compound; space group; system; functional; average DOS within approximately ±0.4 eV of the Fermi level [states/eV per atom]
Ga₄Cu₄Ca₃; I4̄2m, no. 121; Cd_Ga, 1 out of 12; PBEsol; 0.468